First-principles data

Crystal; Symmetry; System; Theory; Remark; Result; experiment
RhB; P-6m2, #187; (11-21) face; r²SCAN+rVV10; -; vacuum work function 4.78 eV; -
InAsO4; I41/amd; -; HSE; -; computed Eg 3.93 eV; -
Pd₃CdH₂; Cmmm, #65; -; r²SCAN; -; atomic volume 11.6 Å3/atom; -
18 nm Si with [P] = 6×10²⁰ cm⁻³ on a background of [B] = 1×10¹⁸ cm⁻³ (anneal: 1250 °C, 0.002 s); -; -; r²SCAN solubility by mass action in a pair-diffusion simulation; -; active dopant concentration at zero depth 33.1 10¹⁹ cm⁻³; -
NaInSe₂; R-3m, #166; -; r²SCAN+rVV10; -; E_form -1.01 eV atom⁻¹; -
Rb4LiSiO4; I-4; -; GGA-PBE; -; E_form -1.79 eV atom⁻¹; -
Y2O2Te; P-3m1; -; r²SCAN; -; atomic volume 19.0 Å3/atom; -
milotaite (PdSbSe); -; -; r²SCAN+rVV10; -; computed Eg 0.00 eV; PdSbSe (phase not stated): band gap = 0 eV (a metal, no gap)
TlPO₃; C222₁, #20; -; r²SCAN+rVV10; -; "density 5.89 g cm⁻³; atomization energy per atom 4.88 eV atom⁻¹"; -
ordered Ge₀.₆Si₀.₄Te; Cm, #8; -; r²SCAN; -; E_form 0.09 eV atom⁻¹; -
(2/3 CN + 1/3 P)/3C-SiC(111) (C face, ε = −2.3%); -; -; GGA-PBEsol; counted from the hydrogen-terminated face; surface stress change -4.98 N/m; -
cubic double perovskite Sr₂AlTaO₆; -; V_O× defect; r²SCAN; -; change in total cell magnetization due to one vacancy 0.00 μ_B; -